Relaxed structures from a DFT study of an O vacancy near the interface of amorphous Al2O3 on monolayer WSe2

They can include metastable forms and reference structures, such as a clean host or a free molecule. Learned potentials proposed many of the starting structures, and made any amorphous part.

A periodic cell (Al128H16O199Se64W32, charge +2), relaxed in HSE06+D3(BJ):
439
Lattice="13.1978 11.4296 0 -13.1978 11.4296 0 0 0 19.3007" pbc="T T T"
Se -6.049 6.311 1.65
Se 3.836 17.73 1.627
Se 2.177 20.602 1.647
Se 0.545 0.604 1.686
Se 2.2 3.449 1.707
Se -1.123 3.491 1.739
Se -2.758 6.334 1.706
Se 0.536 6.302 1.684
Se 3.857 6.286 1.693
Se 7.127 6.288 1.717
Se -7.707 9.191 1.657
Se -4.403 9.192 1.675
Se -1.112 9.183 1.673
Se 2.191 9.16 1.66
Se 5.49 9.166 1.664
Se 8.781 9.173 1.673
Se -9.352 12.048 1.701
Se 0.54 12.024 1.679
Se 3.844 12.029 1.651
Se 7.144 12.037 1.668
Se 10.435 12.048 1.689
Se -6.052 12.056 1.731
Se -2.767 12.051 1.72
Se -1.147 14.914 1.745
Se 2.177 14.881 1.654
Se 5.494 14.879 1.658
Se 8.783 14.897 1.69
Se -2.786 17.747 1.726
Se 0.508 17.733 1.665
Se -1.129 20.61 1.664
Se -7.703 14.877 1.791
Se -4.436 14.885 1.758
W -4.417 5.37 3.335
W 2.189 5.361 3.346
W -9.362 8.198 3.282
W -6.064 8.215 3.304
W -2.758 8.235 3.335
W 0.536 8.215 3.319
W 3.842 8.207 3.317
W 7.131 8.221 3.331
W -11.006 11.067 3.322
W -1.096 11.078 3.342
W 2.201 11.078 3.307
W 5.488 11.08 3.315
W 8.779 11.079 3.33
W 12.09 11.079 3.329
W 0.547 13.939 3.336
W 3.833 13.936 3.309
W 7.137 13.939 3.331
W 2.187 16.79 3.297
W 5.485 16.793 3.298
W 0.526 19.643 3.302
W -2.769 19.666 3.339
W -2.775 2.52 3.352
W 0.541 2.511 3.355
W -1.112 5.383 3.363
W 5.481 5.379 3.405
W -7.713 11.074 3.351
W -4.411 11.071 3.367
W -9.388 13.92 3.397
W -6.046 13.922 3.435
W -2.769 13.947 3.392
W -4.422 16.795 3.393
W -1.117 16.811 3.367
Se 2.197 9.171 4.946
Se 3.835 17.733 4.946
Se 2.196 20.562 4.936
Se 0.548 0.592 4.965
Se -1.119 3.468 5.008
Se 2.158 3.475 5.024
Se -6.079 6.318 4.962
Se -2.772 6.339 4.989
Se 0.539 6.322 4.994
Se 3.808 6.338 5.008
Se 7.139 6.356 5.026
Se -7.734 9.134 4.953
Se -4.424 9.139 4.975
Se -1.099 9.173 4.983
Se 5.474 9.181 4.97
Se 8.771 9.176 4.976
Se -9.377 11.989 5.011
Se -6.061 11.983 5.035
Se -2.74 12.022 5.006
Se 0.573 12.033 4.964
Se 3.843 12.037 4.967
Se 7.129 12.034 4.976
Se 10.433 12.034 4.979
Se -1.085 14.897 5.015
Se 2.201 14.901 4.972
Se 5.476 14.896 4.966
Se 8.77 14.9 5
Se 0.559 17.746 4.972
Se -2.756 17.781 5.013
Se -1.102 20.606 4.972
Se -7.738 14.876 5.075
Se -4.392 14.901 5.069
H -11.41 11.071 7.058
H 1.5 19.484 7.097
H 1.373 8.379 7.194
H 1.856 11.05 7.179
H -3.629 6.288 7.444
H -3.737 17.668 7.491
H -5.7 8.696 7.608
O -0.788 12.099 7.713
O 12.356 12.063 7.672
Al -7.929 14.765 7.692
O -6.202 9.507 7.774
O -3.419 10.318 7.756
O 9.714 10.288 7.754
O -11.658 10.548 7.824
O 1.4 2.254 7.865
O 1.296 7.699 7.877
H 7.468 8.403 7.927
O 1.564 10.49 7.902
O 1.433 13.727 7.926
O -3.712 5.485 7.956
O 6.985 9.237 8.009
Al 10.632 11.849 7.998
Al -2.511 11.895 8.026
O -3.796 16.856 7.993
O 1.379 19.084 7.968
O -6.294 6.153 8.111
O 4.227 7.44 8.095
O 4.268 18.993 8.09
O 4.267 4.653 8.231
O 6.808 6.047 8.159
O -4.051 12.607 8.174
O 9.119 12.594 8.234
O -8.9 13.381 8.249
O -1.14 6.065 8.333
O 6.607 11.803 8.26
O -6.303 14.799 8.32
O 7.119 14.845 8.322
O -1.203 17.539 8.322
O -1.003 20.46 8.328
Al -0.223 2.214 8.432
O -1.5 3.309 8.353
O -1.005 9.07 8.357
Al -5.071 10.945 8.358
Al 8.053 10.889 8.394
O -6.44 12.064 8.439
O 4.338 13.375 8.382
O -1.517 14.742 8.425
Al -7.827 8.982 8.47
Al -0.187 13.688 8.485
O 4.444 16.193 8.498
Al 5.314 8.836 8.592
O -8.861 10.388 8.629
Al -0.131 10.652 8.641
Al -0.155 22.056 8.593
Al -0.332 7.468 8.686
Al 5.419 14.747 8.684
Al -0.283 18.872 8.695
Al -2.248 4.803 8.834
Al -5.228 5.002 8.808
O 4.264 10.228 8.76
Al -2.271 16.252 8.822
Al 5.313 6.187 8.919
Al 2.679 7.361 8.906
Al -5.313 16.317 8.859
Al 5.406 17.773 8.858
Al 10.618 9.478 9.022
Al 5.075 11.831 8.991
Al -8.07 11.954 8.983
Al -10.577 13.392 8.98
Al -5.125 13.648 9.041
Al 2.781 18.79 9.019
Al -2.575 9.526 9.073
Al 2.663 13.473 9.055
Al 8.328 13.827 9.119
Al -10.695 10.3 9.368
Al 2.503 10.263 9.521
O -4.055 15.061 9.527
O -3.837 3.764 9.55
O 11.376 11.061 9.621
O 2.178 5.851 9.656
O -1.788 11.102 9.656
Al 3.375 4.571 9.795
O -7.198 8.061 9.783
O 2.353 17.311 9.832
O -3.33 8.237 9.883
O -3.395 19.681 9.866
O 5.725 7.784 9.954
O -10.43 11.933 9.978
O 2.765 11.949 10.001
O 0.769 21.571 10.025
O 0.762 10.153 10.096
O -4.719 10.482 10.078
O 8.438 10.546 10.118
O -0.026 1.738 10.19
O 2.811 8.531 10.233
O 0.023 13.213 10.242
Al 3.66 16.078 10.155
O 2.938 20.139 10.188
O 2.524 3.14 10.325
O 0.095 7.45 10.447
O 2.533 14.661 10.397
O 0.165 18.883 10.442
O 4.828 5.318 10.48
O 5.316 14.873 10.509
O -5.567 5.082 10.644
O 7.751 13.215 10.63
O -2.594 16.919 10.619
O 4.951 17.404 10.612
O -2.498 5.553 10.666
O 5.159 12.12 10.711
O -8.092 12.285 10.71
O -5.356 13.074 10.678
O -5.646 16.454 10.7
Al 0.947 5.972 11.003
Al -4.586 8.965 11.107
Al 8.642 9.059 11.132
Al 11.945 12.177 11.101
Al 1.06 17.442 11.098
Al -3.94 4.513 11.242
O 0.088 4.452 11.247
Al -1.17 12.205 11.156
Al -3.999 15.807 11.212
O 0.11 15.923 11.249
Al -2.506 18.692 11.249
Al -2.421 7.304 11.282
Al 0.005 20.655 11.344
Al 0.002 9.282 11.423
Al -4.482 11.664 11.447
Al 8.585 11.788 11.441
Al 0.886 2.731 11.523
Al -7.399 7.712 11.458
Al 6.16 13.31 11.537
Al 1.012 14.26 11.482
Al 5.769 7.974 11.638
Al -9.702 12.125 11.65
Al 3.585 12.071 11.649
O 10.258 12.425 11.637
Al -6.824 13.018 11.635
Al 6.053 16.237 11.563
O -1.698 8.916 11.733
O -2.872 12.387 11.664
Al -7.155 16.305 11.7
O -1.711 20.291 11.683
O -4.042 7.482 11.974
Al 2.752 8.055 11.984
O -6.229 8.969 11.973
O 6.963 9.139 11.97
O -4.111 18.953 11.954
Al 3.016 20.131 11.987
O -2.743 3.531 12.149
Al -1.445 16.167 12.134
Al -1.455 4.767 12.158
O -2.745 14.943 12.17
O -0.587 22.291 12.213
O 2.133 6.324 12.29
O 3.643 10.45 12.343
O -0.52 10.891 12.28
O -6.89 14.643 12.312
O -9.587 10.432 12.354
O -4.038 10.113 12.458
O 9.146 10.165 12.5
O -11.399 12.529 12.467
O 1.897 12.565 12.492
O 2.073 17.726 12.453
O 1.331 20.352 12.518
O -0.637 1.897 12.595
O -6.716 6.419 12.603
O -1.433 6.528 12.647
O 6.422 6.509 12.566
O -8.759 7.869 12.596
O 1.29 8.846 12.581
O -6.02 11.764 12.63
O 7.109 11.91 12.561
O 6.648 14.78 12.62
O -1.539 17.914 12.613
O 4.36 7.818 12.652
O -0.624 13.324 12.66
O -9.004 13.316 12.83
O 4.376 13.398 12.763
O 1.815 3.546 13.012
Al 10.905 10.062 13.044
O 1.872 14.979 13.029
O 4.568 16.27 12.992
O 4.575 4.867 13.073
O -4.422 5.169 13.102
Al -5.063 6.808 13.139
Al -2.304 10.068 13.083
O -4.468 16.608 13.111
Al -5.09 18.24 13.123
Al -2.542 13.387 13.204
Al 10.622 13.423 13.196
Al 0.267 0.546 13.451
Al 0.389 12.027 13.468
Al -5.808 9.739 13.555
Al 7.411 9.802 13.587
Al 2.698 5.137 13.669
O -4.474 13.728 13.684
Al 2.696 16.621 13.675
O -0.958 4.329 13.798
Al 5.018 6.52 13.813
Al 2.821 13.464 13.848
O 8.774 13.7 13.766
Al -7.979 14.61 13.813
O -0.914 15.765 13.796
Al 5.054 17.97 13.771
Al -10.493 13.432 13.882
Al 5.249 14.721 13.888
Al 7.986 15.262 13.863
Al 3.973 10.422 14.027
O 10.904 11.575 14.033
Al -9.235 10.452 14.088
O -2.394 11.578 14.059
Al 7.544 12.522 14.13
Al -5.566 12.48 14.216
Al -4.857 15.349 14.223
Al -1.374 18.546 14.232
Al 0.508 3.632 14.345
Al -1.339 7.159 14.277
O -5.279 8.107 14.311
O 7.867 8.116 14.29
Al 1.226 9.082 14.308
Al 0.571 15.063 14.317
O -2.189 20.168 14.338
Al 1.2 20.461 14.255
O -2.167 8.778 14.386
O -7.598 10.046 14.569
O 5.622 10.033 14.558
O 0.546 10.656 14.699
O -6.533 15.717 14.722
O 0.511 22.039 14.666
O 0.961 1.939 14.808
O 3.539 6.308 14.786
O -10.291 9.157 14.781
O 2.923 9.181 14.834
O -5.206 10.876 14.794
O 7.976 10.973 14.792
O -9.9 11.927 14.837
O 3.382 11.953 14.806
O 1.008 13.385 14.822
O 6.603 15.818 14.826
O 3.623 17.698 14.792
O 3.679 3.272 14.891
O 0.257 7.744 14.943
O -7.04 13.246 14.855
O 6.188 13.327 14.912
O 3.72 14.707 14.917
O 0.222 19.13 14.895
O -2.171 2.389 14.952
O 1.428 5.011 14.957
O -2.203 13.827 14.964
O 1.464 16.422 15
Al -1.954 4.134 15.296
Al -1.88 15.542 15.292
O -2.054 6.021 15.435
O 5.873 6.924 15.418
O -7.305 7.031 15.417
O -2.11 17.4 15.403
Al -2.517 12.159 15.731
Al 10.686 12.16 15.709
O -3.84 15.617 15.764
O -3.729 4.254 15.91
Al -5.587 7.719 16.048
Al 7.6 7.727 16.034
Al -2.581 9.054 16.126
Al -2.586 20.461 16.073
O -0.341 3.692 16.2
O -0.338 15.115 16.228
Al 4.381 6.499 16.307
Al -7.398 10.219 16.344
Al 5.817 10.253 16.331
O -4.279 12.712 16.272
Al 4.453 17.932 16.305
O 9.03 12.717 16.419
Al -6.585 16.226 16.411
O -3.737 7.804 16.493
O 9.972 10.552 16.507
Al 0.256 10.679 16.525
Al -4.936 10.941 16.536
Al 8.291 11.012 16.536
O 12.289 12.028 16.512
O -0.894 12.062 16.517
Al 6.686 16.212 16.525
O -3.751 19.221 16.464
Al 0.234 22.081 16.495
Al 0.313 1.931 16.622
Al 3.648 3.542 16.646
Al -3.487 6.026 16.636
Al -10.128 9.019 16.597
Al 3.087 9.065 16.638
O -3.224 10.588 16.589
Al -9.964 12.002 16.601
Al 3.279 12.033 16.571
Al -7.109 13.254 16.63
Al 0.369 13.372 16.615
Al -3.52 17.463 16.597
Al 0.93 4.919 16.652
Al 6.139 13.285 16.683
Al 3.685 14.992 16.674
Al 0.953 16.329 16.674
O -5.375 17.461 16.748
Al 0.222 19.311 16.718
O -5.37 6.066 16.831
Al 0.239 7.913 16.758
O -5.99 9.289 16.801
O 7.202 9.288 16.774
O -1.003 20.576 16.845
O 4.865 4.859 16.897
O -0.987 9.184 16.88
O -9.095 10.447 16.909
O 4.133 10.481 16.925
O 1.383 20.67 16.93
O 1.4 9.272 16.985
O -6.575 11.653 17.043
O -11.661 12.007 17.041
O 1.579 12.021 17.031
Al -4.266 14.296 16.978
Al 9.032 14.341 17.017
O 4.91 16.303 16.954
O 6.651 11.667 17.054
O -8.85 13.363 17.097
O 4.386 13.383 17.12
O -6.057 14.623 17.164
O 7.214 14.622 17.234
O 2.075 3.745 17.291
O 3.795 7.696 17.323
O 2.093 15.151 17.31
O 3.773 19.097 17.308
O 0.436 6.365 17.427
O 0.399 17.774 17.413
O -2.711 16.917 18.043
O -2.651 5.583 18.114
H -1.81 17.236 18.143
O -2.906 2.966 18.226
H -1.747 5.902 18.177
O -3.002 14.33 18.154
H -2.807 15.276 18.346
O -0.329 2.246 18.375
H -1.315 2.46 18.363
H -2.725 3.923 18.385
O -0.251 13.663 18.395
H -1.223 13.844 18.399
H 0.109 2.902 18.925
H 0.185 14.311 18.957

A periodic cell (Al128H16O199Se64W32, charge +1, net moment 1 μB), relaxed in HSE06+D3(BJ):
439
Lattice="13.1978 11.4296 0 -13.1978 11.4296 0 0 0 19.3007" pbc="T T T"
Se 0.614 0.77 1.642
Se 2.254 3.625 1.626
Se -5.972 6.472 1.613
Se 0.596 6.48 1.635
Se 3.914 6.467 1.605
Se 7.222 6.473 1.625
Se -7.632 9.349 1.588
Se 2.258 9.339 1.615
Se 5.565 9.347 1.604
Se -4.324 9.354 1.62
Se -1.04 9.355 1.635
Se 8.868 9.352 1.626
Se -9.284 12.21 1.608
Se -5.971 12.215 1.628
Se 3.916 12.203 1.62
Se 7.221 12.212 1.632
Se 2.257 15.049 1.626
Se 5.569 15.048 1.631
Se -7.629 15.052 1.636
Se 0.594 17.911 1.638
Se 3.916 17.895 1.59
Se -1.048 20.789 1.628
Se 2.254 20.775 1.594
Se -1.056 3.664 1.7
Se -2.688 6.507 1.673
Se -2.679 12.218 1.661
Se 0.622 12.195 1.652
Se 10.512 12.221 1.657
Se -4.337 15.069 1.67
Se -1.054 15.092 1.702
Se 8.858 15.069 1.666
Se -2.689 17.932 1.674
W -9.284 8.379 3.23
W -5.992 8.389 3.249
W 3.918 8.374 3.25
W -2.698 2.688 3.323
W 0.62 2.68 3.301
W -4.342 5.543 3.307
W 2.264 5.529 3.273
W 5.561 5.533 3.279
W -1.04 5.556 3.324
W -2.688 8.41 3.298
W 0.61 8.387 3.277
W 7.207 8.389 3.262
W -10.924 11.247 3.26
W -4.341 11.248 3.291
W 2.277 11.244 3.277
W 5.564 11.249 3.272
W 8.856 11.25 3.292
W -7.636 11.25 3.258
W -1.024 11.25 3.302
W 12.168 11.253 3.296
W -9.292 14.104 3.279
W -5.985 14.105 3.303
W -2.695 14.116 3.327
W 0.624 14.11 3.306
W 3.909 14.105 3.283
W 7.211 14.108 3.302
W -4.342 16.972 3.312
W -1.043 16.984 3.328
W 2.273 16.958 3.264
W 5.563 16.964 3.267
W -2.688 19.839 3.298
W 0.611 19.832 3.265
Se 0.639 0.767 4.927
Se 2.27 3.635 4.945
Se -6.005 6.505 4.926
Se 0.628 6.485 4.939
Se 3.911 6.481 4.918
Se 7.195 6.501 4.937
Se -7.656 9.334 4.889
Se -4.366 9.332 4.918
Se -1.025 9.346 4.944
Se 2.284 9.321 4.903
Se 5.55 9.335 4.909
Se 8.836 9.336 4.925
Se -9.28 12.193 4.92
Se -6 12.189 4.936
Se 0.641 12.198 4.934
Se 3.922 12.198 4.934
Se 7.203 12.197 4.942
Se -7.648 15.057 4.94
Se 2.276 15.07 4.945
Se 5.553 15.067 4.938
Se 0.642 17.929 4.92
Se 3.916 17.92 4.905
Se -1.023 20.782 4.939
Se 2.287 20.761 4.89
Se -1.029 3.636 4.969
Se -2.696 6.515 4.959
Se -2.687 12.192 4.952
Se 10.508 12.196 4.951
Se -4.351 15.064 4.973
Se -1.027 15.065 4.972
Se 8.846 15.068 4.97
Se -2.696 17.947 4.964
H 1.349 18.728 7.005
H -11.318 10.752 7.084
H 1.365 8.36 7.239
H 1.842 10.976 7.163
H -3.624 6.22 7.396
H -3.664 17.648 7.425
H -5.719 8.526 7.703
O -3.449 10.285 7.749
O -0.798 12.032 7.693
O 12.371 11.995 7.695
O -6.207 9.356 7.805
O 9.721 10.262 7.773
O 1.387 2.237 7.897
O -3.718 5.436 7.935
O 1.291 7.656 7.896
H 7.455 8.388 7.893
O -11.64 10.432 7.927
O 1.547 10.432 7.898
O 1.426 13.677 7.916
O 6.984 9.233 7.958
Al -2.528 11.847 8.001
Al 10.646 11.82 8.039
O -3.763 16.862 7.961
O 1.32 18.936 7.951
O -6.315 6.112 8.122
O 4.222 7.427 8.097
O 4.253 18.904 8.104
O 6.834 6.113 8.197
O -4.062 12.576 8.166
O 9.122 12.557 8.243
O 4.349 4.621 8.344
O -1.138 5.999 8.345
O 6.608 11.786 8.277
O -8.944 13.256 8.279
O -6.098 14.808 8.256
O 7.117 14.803 8.312
O -1.537 3.231 8.352
O -1.031 9.012 8.354
Al -5.127 10.891 8.355
Al 8.052 10.858 8.395
O -6.557 11.877 8.355
O 4.321 13.323 8.382
O -1.531 14.67 8.393
O -1.193 17.444 8.357
O -1.021 20.406 8.369
Al -0.228 2.165 8.451
Al -7.841 8.891 8.502
Al -0.197 13.625 8.463
Al -7.826 14.623 8.464
O 4.435 16.121 8.485
Al 5.317 8.83 8.566
Al -0.151 10.591 8.632
Al -0.14 21.991 8.619
Al -0.343 7.413 8.692
O -8.929 10.237 8.728
O 4.249 10.206 8.744
Al 5.419 14.685 8.671
Al -0.325 18.811 8.727
Al -2.261 4.743 8.828
Al -5.235 4.964 8.799
Al -2.295 16.174 8.846
Al -5.273 16.38 8.836
Al 5.314 6.195 8.925
Al 2.681 7.301 8.919
Al 5.388 17.704 8.892
Al -8.136 11.815 9.004
Al 5.069 11.793 8.998
Al -10.6 13.338 9.018
Al 2.743 18.682 8.98
Al -2.603 9.487 9.062
Al 10.607 9.452 9.054
Al 2.644 13.409 9.053
Al -4.909 13.759 9.064
Al 8.322 13.788 9.119
O -3.852 3.734 9.55
Al -10.706 10.19 9.512
Al 2.49 10.211 9.521
O -1.807 11.059 9.645
O -3.902 15.144 9.561
O 2.178 5.794 9.67
O 11.364 11.03 9.656
O -7.235 7.968 9.83
O 2.315 17.195 9.809
Al 3.423 4.538 9.905
O 5.759 7.842 9.94
O -3.358 8.211 9.89
O -3.409 19.657 9.898
O -10.462 11.874 10.02
O 2.743 11.896 10.009
O 0.744 10.102 10.087
O -4.741 10.458 10.076
O 8.409 10.511 10.13
Al 3.645 15.985 10.132
O 0.735 21.523 10.093
O -0.05 1.707 10.218
O 2.802 8.489 10.239
O 0.005 13.166 10.228
O 2.828 19.931 10.248
O 2.471 3.117 10.359
O 2.517 14.583 10.408
O 0.08 7.405 10.455
O 5.317 14.81 10.502
O 0.123 18.82 10.473
O -5.588 5.043 10.639
O 4.78 5.521 10.564
O -5.324 13.091 10.606
O 7.746 13.187 10.634
O 4.882 17.311 10.622
O -2.526 5.525 10.668
O 5.142 12.09 10.718
O -8.087 12.153 10.727
O -5.637 16.426 10.681
O -2.57 16.937 10.677
Al 0.937 5.919 10.994
Al 1.02 17.366 11.041
Al -4.602 8.96 11.122
Al -1.193 12.167 11.141
Al 11.93 12.153 11.133
Al -3.96 4.483 11.241
Al 8.611 9.026 11.15
O 0.059 4.417 11.255
Al -2.447 7.275 11.286
Al -3.992 15.86 11.274
O 0.096 15.878 11.279
Al -2.507 18.689 11.292
Al -0.011 9.236 11.419
Al -4.506 11.658 11.43
Al -0.031 20.647 11.412
Al 0.904 2.704 11.519
Al -7.436 7.745 11.517
Al 8.566 11.754 11.452
Al -6.843 13.073 11.504
Al 6.156 13.282 11.53
Al 0.983 14.185 11.499
Al 5.745 7.926 11.629
Al 6.033 16.205 11.55
O -1.711 8.883 11.736
Al -9.69 12.051 11.675
Al 3.569 12.05 11.651
O -2.888 12.382 11.652
O 10.236 12.39 11.66
Al -7.178 16.265 11.656
O -1.743 20.285 11.723
O -4.066 7.473 11.985
Al 2.735 7.991 11.985
O -6.253 8.976 11.996
O 6.939 9.091 12.006
O -4.122 18.929 11.986
Al 2.788 19.519 12.026
O -2.772 3.504 12.159
Al -1.478 4.736 12.163
O -2.753 14.937 12.194
Al -1.46 16.169 12.159
O 2.11 6.279 12.297
O -0.533 10.863 12.269
O -6.849 14.635 12.348
O -0.612 22.271 12.268
O -9.623 10.415 12.352
O 3.62 10.446 12.362
O 2.13 17.782 12.374
O -4.048 10.11 12.454
O 9.113 10.139 12.519
O -6.036 11.815 12.545
O -11.436 12.524 12.487
O 1.867 12.564 12.49
O -0.682 1.87 12.629
O -6.733 6.398 12.598
O 6.413 6.468 12.571
O 1.282 8.811 12.579
O 7.088 11.898 12.569
O -0.626 13.307 12.643
O 6.622 14.76 12.623
O 1.262 20.264 12.581
O -1.469 6.497 12.654
O -8.79 7.798 12.656
O 4.344 7.791 12.664
O -1.528 17.916 12.661
O -9.033 13.332 12.806
O 4.344 13.379 12.774
O 1.79 3.533 13.024
O 1.861 14.99 13.026
O 4.54 16.238 13.008
O 4.551 4.826 13.067
O -4.446 5.149 13.107
Al -5.081 6.787 13.144
Al -2.322 10.044 13.079
Al 10.869 10.056 13.079
O -4.473 16.59 13.11
Al -5.118 18.221 13.143
Al -2.558 13.372 13.203
Al 10.602 13.396 13.216
Al 0.263 0.547 13.475
Al 0.357 12 13.466
Al -5.866 9.711 13.593
Al 7.388 9.764 13.611
Al 2.683 5.096 13.68
O -4.475 13.71 13.716
Al 2.716 16.577 13.68
O -0.985 4.31 13.809
Al 5.01 6.474 13.81
O 8.746 13.685 13.781
Al -8.009 14.584 13.791
O -0.929 15.749 13.807
Al 5.073 17.911 13.806
Al -10.504 13.404 13.877
Al 2.797 13.44 13.858
Al 5.228 14.683 13.89
Al 7.961 15.244 13.867
Al -9.276 10.381 14.034
Al 3.952 10.4 14.039
O -2.383 11.564 14.047
O 10.841 11.56 14.067
Al -5.644 12.488 14.126
Al 7.527 12.498 14.142
Al -4.882 15.332 14.228
Al 0.488 3.615 14.346
Al -1.356 7.131 14.278
O -5.309 8.083 14.322
O 7.853 8.088 14.32
Al 1.211 9.059 14.303
Al 0.555 15.056 14.325
Al -1.387 18.552 14.275
Al 1.174 20.476 14.305
O -2.187 8.749 14.38
O -2.21 20.167 14.379
O -7.621 10.006 14.56
O 5.597 10.009 14.58
O 0.531 10.635 14.696
O -6.543 15.722 14.734
O 0.486 22.045 14.705
O 0.942 1.929 14.828
O 3.529 6.274 14.786
O -10.322 9.123 14.828
O 2.901 9.162 14.846
O -5.251 10.912 14.762
O 7.947 10.948 14.809
O -9.907 11.889 14.828
O 3.358 11.935 14.818
O -7.073 13.248 14.844
O 0.993 13.375 14.818
O 6.572 15.811 14.825
O 3.611 17.669 14.799
O 3.652 3.257 14.89
O 0.238 7.725 14.944
O 6.166 13.31 14.919
O 3.692 14.696 14.921
O 0.204 19.134 14.946
O -2.204 2.376 14.977
O 1.403 4.999 14.964
O -2.203 13.808 14.965
O 1.44 16.442 14.974
Al -1.974 4.118 15.307
Al -1.902 15.527 15.295
O 5.859 6.894 15.431
O -7.322 6.998 15.444
O -2.123 17.388 15.426
O -2.07 6.006 15.45
Al -2.536 12.138 15.725
Al 10.662 12.153 15.739
O -3.847 15.605 15.767
O -3.758 4.246 15.911
Al -5.602 7.704 16.066
Al 7.581 7.706 16.061
Al -2.6 9.022 16.116
Al -2.607 20.459 16.114
O -0.369 3.684 16.211
O -0.339 15.11 16.215
Al 4.361 6.476 16.308
Al -7.422 10.216 16.333
O -4.249 12.692 16.339
Al 4.422 17.918 16.323
Al 5.789 10.23 16.352
O 8.989 12.703 16.425
Al -6.604 16.218 16.421
O -3.758 7.78 16.499
O -3.252 10.553 16.538
Al 0.233 10.658 16.524
Al -4.954 10.956 16.509
O -0.915 12.036 16.513
O 12.269 12.03 16.541
Al 6.66 16.204 16.527
O -3.769 19.212 16.493
Al 0.218 22.087 16.534
Al 0.308 1.933 16.64
Al 3.624 3.52 16.644
Al -3.509 6.004 16.647
Al -10.151 9.014 16.633
Al 3.062 9.046 16.647
O 9.944 10.547 16.55
Al 8.262 10.997 16.553
Al -9.976 11.982 16.587
Al 3.253 12.017 16.582
Al -7.126 13.251 16.619
Al 0.334 13.357 16.615
Al -3.533 17.453 16.616
Al 0.907 4.902 16.655
Al 6.117 13.269 16.691
Al 3.668 14.979 16.681
Al 0.939 16.337 16.662
O -5.392 6.05 16.849
Al 0.219 7.894 16.76
O -6.006 9.288 16.779
O 7.175 9.268 16.796
O -5.387 17.444 16.774
Al 0.203 19.316 16.764
O 4.841 4.837 16.906
O -1.011 9.161 16.877
O -9.107 10.432 16.93
O 4.104 10.465 16.941
O -1.027 20.576 16.888
O 1.375 9.257 16.994
O -6.594 11.649 17.022
O 1.551 12.014 17.036
Al -4.27 14.288 16.991
Al 9.004 14.33 17.013
O 4.887 16.288 16.963
O 1.362 20.674 16.982
O 6.619 11.65 17.068
O -11.671 12.002 17.054
O -8.866 13.347 17.089
O 4.362 13.369 17.124
O -6.065 14.609 17.161
O 7.186 14.612 17.233
O 2.043 3.709 17.282
O 3.774 7.676 17.321
O 2.079 15.165 17.301
O 3.734 19.073 17.328
O 0.422 6.349 17.433
O 0.379 17.764 17.429
O -2.679 5.558 18.127
O -2.982 14.355 18.143
O -2.722 16.925 18.067
O -2.933 2.945 18.218
H -1.777 5.879 18.197
H -1.815 17.234 18.151
H -1.309 13.847 18.349
H -2.803 15.304 18.342
O -0.356 2.252 18.384
H -1.345 2.45 18.358
H -2.752 3.901 18.386
O -0.329 13.665 18.373
H 0.059 2.923 18.935
H 0.078 14.334 18.935
